Simulation summary

compound  system  functional  remark  result
α-AlF3(01-12) at its fivefold site  ligand transfer F* + GeCl4 → Cl* + GeFCl3, which hands Cl to a top Al atom (originally bonded to 5 F), 1.92 nm² cell  r2SCAN+rVV10  not checked against measurements  energy of the deepest minimum found relative to the separated reactants -1.05 eV
fluorinated (010)-oriented beta-phase Ga₂O₃, fluorine areal density 11.6×10¹⁴ cm⁻²  ligand transfer F* + AlCl2(CH3) → Cl* + AlFCl(CH3), which hands Cl to a top Ga atom (originally bonded to 3 F and 2 O), 1.37 nm² surface cell  ωB97M-V//r2SCAN+rVV10  not checked against measurements; the surface is metastable, as it has a lower form  energy of the deepest minimum found relative to the separated reactants -3.22 eV; ΔEr from the lowest-energy bound state found to the separated products 2.59 eV
α-Al₂O₃(0001) slab with a fluorinated surface holding 10.2 F per nm²  ligand transfer F* + GaCl3 → Cl* + GaFCl2, which hands Cl to a top Al atom (originally bonded to 2 O and 2 F), 1.37 nm² surface cell  ωB97M-V//r2SCAN+rVV10  not checked against measurements; the starting site has a lower form  energy of the deepest minimum found relative to the separated reactants -1.24 eV; ΔEr from the lowest-energy bound state found to the separated products 1.78 eV
GaF₃(011̄2) (5-fold-coordinated site)  ligand transfer F* + SiCl2(CH3)2 → Cl* + SiFCl(CH3)2, which hands Cl to a top Ga atom (originally bonded to 5 F), 2.01 nm² surface cell  ωB97M-V//r2SCAN+rVV10  not checked against measurements  energy of the deepest minimum found relative to the separated reactants -2.06 eV
(101̄0) surface of fluorinated wurtzite-type ZnO, 11.9 F atoms/nm²  ligand transfer F* + Sn(CH3)4 → CH3* + SnF(CH3)3, which hands CH3 to a top Zn atom (originally bonded to 4 F and 1 O), 1.34 nm² surface cell  r2SCAN+rVV10  not checked against measurements; the surface is metastable, as it has a lower form  energy of the deepest minimum found relative to the separated reactants -0.93 eV; ΔEr from the lowest-energy bound state found to the separated products 1.39 eV
ScF₃(100) (5-fold-coordinated site)  ligand transfer F* + SiCl4 → Cl* + SiFCl3, which hands Cl to a top Sc atom (originally bonded to 5 F), 1.62 nm² surface cell  r2SCAN+rVV10  not checked against measurements  energy of the deepest minimum found relative to the separated reactants -1.34 eV; ΔEr from the lowest-energy bound state found to the separated products 0.84 eV
InF3(01-12)  ligand transfer F* + AlCl(CH3)2 → Cl* + AlF(CH3)2, which hands Cl to a top In atom (originally bonded to 6 F; already with 1 Cl in place of as many F), 1.17 nm² cell  r2SCAN+rVV10  not checked against measurements  energy of the deepest minimum found relative to the separated reactants -2.65 eV